{"formula": "nordenskiöldine (B2CaO6Sn)", "case": "(0001) face, terminated by a half-occupied layer of Ca over BO3", "xc": "r2SCAN", "change in distance of the outermost Ca atoms from the slab midplane on relaxation [Å]": -0.57}
{"formula": "H10Mg3Rb4(010) surface", "sg": "Cmce", "case": "terminated by RbH over Mg", "xc": "r2SCAN", "change in distance of the outermost Rb atoms from the slab midplane on relaxation [Å]": -0.08, "change in distance of the outermost H atoms from the slab midplane on relaxation [Å]": 0.00}
{"formula": "Al3Si2Tm2(001) surface", "sg": "C2/m", "case": "terminated by a half-occupied layer of Al over Al and Tm", "xc": "r2SCAN", "change in distance of the outermost Al atoms from the slab midplane on relaxation [Å]": -0.06}
{"formula": "hexagonal delafossite CuO2Y(10-11) surface", "case": "terminated by a half-occupied layer of Y over O", "xc": "r2SCAN", "change in distance of the outermost Y atoms from the slab midplane on relaxation [Å]": -0.28}
{"formula": "Ga2MgPd2Sc(10-11) surface", "sg": "P-3m1", "case": "terminated by a half-occupied layer of Sc over Ga", "xc": "r2SCAN", "change in distance of the outermost Sc atoms from the slab midplane on relaxation [Å]": -0.35}
{"formula": "olivine-type Ca2Se4Si(110) surface", "case": "terminated by Se over Se", "xc": "r²SCAN+rVV10", "change in distance of the outermost Se atoms from the slab midplane on relaxation [Å]": -0.38}
{"formula": "GeNiPd(001) surface", "sg": "P4/nmm", "case": "terminated by Pd over Ge", "xc": "r2SCAN", "change in distance of the outermost Pd atoms from the slab midplane on relaxation [Å]": -0.20}
{"formula": "Hf2NZr(100) surface", "sg": "Cmmm", "case": "terminated by Hf2NZr over Hf2NZr", "xc": "r2SCAN", "change in distance of the outermost Zr atoms from the slab midplane on relaxation [Å]": -0.16, "change in distance of the outermost Hf atoms from the slab midplane on relaxation [Å]": 0.01, "change in distance of the outermost N atoms from the slab midplane on relaxation [Å]": 0.15}
{"formula": "monoclinic wolframite-type CuWO4", "sg": "P2/c", "case": "(011) surface, ending in O over Cu", "xc": "r2SCAN", "change in distance of the outermost O atoms from the slab midplane on relaxation [Å]": -0.16}
{"formula": "AgPt3Zn2(100) surface", "sg": "P4/mmm", "case": "terminated by a half-occupied layer of Pt over AgZn2", "xc": "r2SCAN", "change in distance of the outermost Pt atoms from the slab midplane on relaxation [Å]": -0.28}
{"formula": "B2Ba2O5(100) surface", "sg": "P21/c", "case": "terminated by O over Ba and O", "xc": "r2SCAN", "change in distance of the outermost O atoms from the slab midplane on relaxation [Å]": -0.36}
{"formula": "B1 PbTe(111) surface", "case": "terminated by a half-occupied layer of Te over Pb", "xc": "r²SCAN+rVV10", "change in distance of the outermost Te atoms from the slab midplane on relaxation [Å]": 0.02}
{"formula": "As4MgMn3Ru3(11-20) surface", "sg": "P-6m2", "case": "terminated by As over MnRu", "xc": "r2SCAN", "change in distance of the outermost As atoms from the slab midplane on relaxation [Å]": 0.08}
{"formula": "Bi6Cr2O15(100) surface", "sg": "Ccc2", "case": "terminated by a half-occupied layer of O over O and O", "xc": "r2SCAN", "change in distance of the outermost O atoms from the slab midplane on relaxation [Å]": 0.04}
{"formula": "BaCuO2(O2)", "sg": "P-1", "case": "(100) surface, ending in O over O and O", "xc": "r2SCAN", "change in distance of the outermost O atoms from the slab midplane on relaxation [Å]": -0.28}
{"formula": "CrF4Mn(001) surface", "sg": "P21/c", "case": "terminated by F over F and MnCr", "xc": "r²SCAN+U", "change in distance of the outermost F atoms from the slab midplane on relaxation [Å]": -0.16}
{"formula": "BiMnVO5", "sg": "P-1", "case": "(100) surface, ending in BiO over O", "xc": "r²SCAN+U", "change in distance of the outermost Bi atoms from the slab midplane on relaxation [Å]": -0.10, "change in distance of the outermost O atoms from the slab midplane on relaxation [Å]": -0.07}
{"formula": "Ir2Ni3(01-15) surface", "sg": "R-3m", "case": "terminated by Ir2Ni3 over Ir2Ni3", "xc": "r2SCAN", "change in distance of the outermost Ir atoms from the slab midplane on relaxation [Å]": -0.01}
{"formula": "AuPd2Sr6(0001) surface", "sg": "P-31m", "case": "terminated by a half-occupied layer of Au over 3 Sr", "xc": "r2SCAN", "change in distance of the outermost Au atoms from the slab midplane on relaxation [Å]": -0.11}
{"formula": "CGeV3(130) surface", "sg": "Cmcm", "case": "terminated by Ge over 3 V", "xc": "r2SCAN", "change in distance of the outermost Ge atoms from the slab midplane on relaxation [Å]": 0.11}
{"formula": "full-Heusler GeMnRu2(111) surface", "case": "terminated by a half-occupied layer of Ge over Ru", "xc": "r2SCAN", "change in distance of the outermost Ge atoms from the slab midplane on relaxation [Å]": -0.18}
{"formula": "antiperovskite La3AlN", "sg": "Pm-3m", "case": "(111) surface, ending in half a plane of N over La3Al", "xc": "r²SCAN+rVV10", "change in distance of the outermost N atoms from the slab midplane on relaxation [Å]": -0.60}
{"formula": "Sr2ZrTe4", "sg": "Pbam", "case": "(201) surface, ending in Sr over Te", "xc": "r²SCAN+rVV10", "change in distance of the outermost Sr atoms from the slab midplane on relaxation [Å]": -0.18}
{"formula": "Ca5N6Si2(11-2) surface", "sg": "C2/m", "case": "terminated by Ca over Ca2N2", "xc": "r2SCAN", "change in distance of the outermost Ca atoms from the slab midplane on relaxation [Å]": -0.14}